Computed values

crystal & symmetry & case & functional & VBM depth below vacuum [eV] \\
\hline
TiWO$_{4}$(100) slab & Imm2, no. 44 & 4.0 Å film & DFT (r2SCAN) & 4.63 \\